Simulation summary

wurtzite GaN (space group P6$_{3}$mc, #186), manganese substitutional on gallium neighboring a phosphorus substitutional on nitrogen, charge +2, spin 1, about C3v symmetry, nucleus: Mn with 3 N at 1.80 Å and 1 P at 2.16 Å, part of the defect and with the most spin | hybrid DFT (HSE06) (remark: not checked against measurements) | ⁵⁵Mn quadrupole coupling constant C$_{Q}$: 4.62 MHz | electric field gradient asymmetry parameter: 0.00